| Crystal | Theory | Remark | Grain boundary energy [J m⁻²] |
|---|---|---|---|
| the Σ11 (995)/(-3 -3 13)[1-10] asymmetric tilt grain boundary in fcc Al | PBEsol | the same calculation in r2SCAN missed its lab check; a lower structure may exist | 0.435 |
| 49.1° [111] asymmetric tilt grain boundary (0 1 -1)/(-4 5 -1) in fcc Rh | r2SCAN | not checked against measurements | 1.53 |
| Σ99(771)[1-10] symmetric tilt GB in fcc Cu | PBEsol | the same calculation in r2SCAN missed its lab check | 0.729 |